{"compound": "LiMg₂Tl₅", "space_group": "P4/mmm, no. 123", "method": "r2SCAN", "formation energy [eV per atom]": -0.05}
{"compound": "B₂Ba₃O₁₂Ti₃", "space_group": "Pmn2₁, no. 31", "system": "no spin", "method": "r2SCAN", "formation energy [eV per atom]": -3.22}
{"compound": "AsCs₈F₂₁Hf₄", "space_group": "P3m1, no. 156", "method": "r2SCAN", "formation energy [eV per atom]": -3.48}
{"compound": "B₆HfK₂O₁₂", "space_group": "R3̄, no. 148", "method": "r2SCAN", "formation energy [eV per atom]": -2.76}
{"compound": "BaGa₂Se₄", "space_group": "I422, no. 97", "method": "r2SCAN+rVV10", "formation energy [eV per atom]": -1.27}
{"compound": "BiPaO4", "space_group": "I41/amd", "method": "PBEsol", "formation energy [eV per atom]": -2.71}
{"compound": "AgBiSSe", "space_group": "Cmc2₁, no. 36", "method": "r2SCAN+D4", "formation energy [eV per atom]": -0.29}
{"compound": "F₂O₃PoZn₂", "space_group": "P1̄, no. 2", "method": "r2SCAN+rVV10", "formation energy [eV per atom]": -1.78}
{"compound": "CeN₂TeTh", "space_group": "Cmmm, no. 65", "method": "r2SCAN", "formation energy [eV per atom]": -1.94}
{"compound": "LiMgO₄V", "space_group": "Cmcm, no. 63", "method": "r2SCAN", "formation energy [eV per atom]": -2.73}
{"compound": "CaOTl₃", "space_group": "P4/mmm, no. 123", "method": "r2SCAN+rVV10", "formation energy [eV per atom]": -1.23}
{"compound": "BaGe₂Zn₂", "space_group": "I4/mmm, no. 139", "method": "r2SCAN", "formation energy [eV per atom]": -0.45}